Calculations on a neutral carbon interstitial in Ta2W3C5 (P-6m2) (cell size N_atoms = 40) with DFT (r2SCAN) yield a displacement d_max of the most displaced host atom of 0.075 Å.
With PBEsol+SOC, we obtain for NpPd2Si2 (I4/mmm) (remark: not the ground state) a N(E) within ~0.4 eV of E_F of 1.436 states/eV per atom, a largest on-site spin moment of 3.092 μ_B and a maximum absolute site-resolved orbital moment m_orb of 3.138 μ_B.